Experimentally, SnS2 (P-3m1) has a band gap of 2.27 eV (monolayer). HSE12s gives a 2D sheet of SnS2 (tin disulfide) (R-3m, #166) (1 ML) a calculated band gap Eg of 2.5 eV.